Calculated properties

Sr4MgZnPt6F36 [P1, #1]; r²SCAN0; density: 5.46 g/cm3; signed distance to the hull of all other phases (positive above): 30 meV per atom
Cu6PtO8 [Immm, #71]; r2SCAN; density: 6.85 g/cm3; signed distance to the hull of all other phases (positive above): 40 meV per atom; E_coh: 4.15 eV atom⁻¹; density of states at the Fermi energy: 0.32 per eV per atom
Ca2HgSn [Fm-3m, #225]; r²SCAN+rVV10; density: 6.08 g/cm3; signed distance to the hull of all other phases (positive above): -51 meV per atom; E_coh: 2.91 eV atom⁻¹
Ti2CS2 [P-3m1]; r2SCAN; density: 3.63 g/cm3; signed distance to the hull of all other phases (positive above): 182 meV per atom; E_coh: 5.79 eV atom⁻¹; density of states at the Fermi energy: 0.23 per eV per atom
TiRu4Si5 [P4/mmm]; r2SCAN; density: 7.08 g/cm3; signed distance to the hull of all other phases (positive above): 56 meV per atom; E_coh: 5.99 eV atom⁻¹; density of states at the Fermi energy: 0.17 per eV per atom
MgCO3 [Cmcm, #63]; r²SCAN+rVV10; density: 2.96 g/cm3; E_coh: 5.82 eV atom⁻¹; vs lab value: MgCO3 (R-3c): density 3.05 g/cm³, cohesive energy 5.6127 eV per atom (enthalpy of atomisation at 298 K)
cubic BaSnO3 [Pm-3m, #221]; r2SCAN; density: 7.16 g/cm3; signed distance to the hull of all other phases (positive above): -36 meV per atom; E_coh: 5.23 eV atom⁻¹; vs lab value: density 7.24 g/cm³ (cubic, 298 K)
K2Na4Sr12O15 [I4/mmm, #139]; r²SCAN+rVV10; density: 4.45 g/cm3; signed distance to the hull of all other phases (positive above): 35 meV per atom; E_coh: 4.74 eV atom⁻¹